formula	system	theory	remark	result
reaction Mo(N(CH3)2)4(g) + SiH4(g) → Mo(N(CH3)2)3(SiH3)(g) + HN(CH3)2(g)	-	r²SCAN-D4//ωB97X-D3(BJ) (ωB97X-V for some structures)	not checked against measurements	298 K activation enthalpy for the singlet channel measured from the separated-reactant asymptote 101.3 kJ/mol
the gas-phase reaction AlH2(tBu) → AlH + isobutane	-	PBE0-D3(BJ)	not checked against measurements	single-step barrier height in enthalpy at 298 K 212.4 kJ/mol; Δ‡S (one step, 298 K, 1 bar) -14 J/(mol K)
gas-phase reaction PH2(hmds) → PH + SiMe3(NHSiMe3)	hmds: bis(trimethylsilyl)amido	r²SCAN-D4//PBE0-D3(BJ)	not checked against measurements; the products need a change of spin	single-step barrier height in enthalpy at 298 K 212.8 kJ/mol
the gas-phase reaction Ti(NMe2)4 + H2 → TiH(NMe2)3 + HNMe2	-	r²SCAN-D4//PBE0-D3(BJ)	not checked against measurements	apparent enthalpy barrier of the single step at 298 K, relative to infinitely separated reactants 101.5 kJ/mol
the gas-phase reaction cyclo[CH2CH2CH2CH2CH2] → cyclo[CH2CH2CH2CHCH] + H2	-	ωB97M(2)//PBE0-D3(BJ)	the same calculation in ωB97M-V missed its lab check on main-group barriers	activation enthalpy of an individual reaction step at 298 K 491.1 kJ/mol
gas-phase reaction Ti(N(CH3)2)4 + Si(OH)(NH2)3 → Ti(OSi(NH2)3)(N(CH3)2)3 + HN(CH3)2	second reactant: a molecular model of a silanol on nitride; surface modeled: silicon nitride	ωB97M-V//ωB97X-D3(BJ)	not checked against measurements	298 K activation enthalpy for the singlet channel measured from the separated-reactant asymptote -21.7 kJ/mol
gas-phase reaction GaH2(iPr) → GaH3 + propene	-	ωB97M-V//PBE0-D3(BJ)	this method missed its lab check	single-step barrier height in enthalpy at 298 K 133.8 kJ/mol; Gibbs free energy of activation at 298 K and 1 bar (one step) 138 kJ/mol; Gibbs free energy of activation at 500 K and 1 bar (one step) 140 kJ/mol; Gibbs free energy of activation at 700 K and 1 bar (one step) 142 kJ/mol
the gas-phase reaction GaBr3 + H2S → GaBr2(SH) + HBr	-	PBE0-D3(BJ)	not checked against measurements; the saddle lies below the separated products; the barrier from the reactants' complex may be much higher	apparent enthalpy barrier of the single step at 298 K, relative to infinitely separated reactants 8.2 kJ/mol; ΔS^‡ of the elementary step at 298 K and 1 bar, vs. separated reactants -144 J/(mol K)
gas-phase reaction SiF2(CH3)2 → SiF(CH2)(CH3) + HF	-	ωB97M(2)//PBE0-D3(BJ)	the same calculation in ωB97M-V missed its lab check on main-group barriers; the saddle lies below the separated products	activation enthalpy of an individual reaction step at 298 K 367.8 kJ/mol
gas-phase abstraction Ir(acac)(CO)2 + Cl → Ir(CH3C(O)CHC(CH2)O)(CO)2 + HCl	acac: acetylacetonate	PW6B95-D3(BJ)//ωB97X-D3(BJ)	the same calculation in ωB97M-V missed its lab check on activation energies	ΔH‡ (298 K, doublet path, vs. separated reactants) -21.9 kJ/mol
the gas-phase reaction SiH3I → SiH2 + HI	-	ωB97M-V//PBE0-D3(BJ)	not checked against measurements; the saddle lies below the separated products	single-step barrier height in enthalpy at 298 K 277.3 kJ/mol; Gibbs free energy of activation at 298 K and 1 bar (one step) 269 kJ/mol; Gibbs free energy of activation at 500 K and 1 bar (one step) 263 kJ/mol; Gibbs free energy of activation at 700 K and 1 bar (one step) 257 kJ/mol
the gas-phase reaction Si(OEt)4 + HF → SiF(OEt)3 + EtOH	-	r²SCAN-D4//PBE0-D3(BJ)	not checked against measurements; the barrier from the reactants' complex may be much higher	apparent enthalpy barrier of the single step at 298 K, relative to infinitely separated reactants 38.0 kJ/mol
gas-phase reaction GeMe3(OiPr) → GeHMe3 + Me2CO	-	ωB97M-V//PBE0-D3(BJ)	not checked against measurements	single-step barrier height in enthalpy at 298 K 247.8 kJ/mol; Gibbs free energy of activation at 298 K and 1 bar (one step) 252 kJ/mol; Gibbs free energy of activation at 500 K and 1 bar (one step) 254 kJ/mol; Gibbs free energy of activation at 700 K and 1 bar (one step) 256 kJ/mol
gas-phase reaction ZrCl3(NHtBu) → ZrCl3(NH2) + Me2C=CH2	-	CCSD(T)//PBE0-D3(BJ)	not checked against measurements	single-step barrier height in enthalpy at 298 K 265.6 kJ/mol
gas-phase reaction Si(CH3)3(N(C(CH3)(NCH(CH3)2))(CH(CH3)2)) → CH3CH(CH3)NC(CH3)NC(CH3)CH3 + SiH(CH3)3	-	rev-vdW-DF2//PBE0-D3(BJ)	the same calculation in ωB97M-V missed its lab check on main-group barriers	activation enthalpy of an individual reaction step at 298 K 197.1 kJ/mol
gas-phase oxidative addition RhCp + NH3 → RhH(NH2)Cp	-	r²SCAN-D4//ωB97X-D3(BJ)	the same calculation in ωB97M-V missed its lab check on activation energies	298 K activation enthalpy for the singlet channel measured from the separated-reactant asymptote -15.2 kJ/mol